DFT results

According to HSE06 hybrid DFT, Cs2IBr (#51) has a computed min. direct gap of 4.91 eV.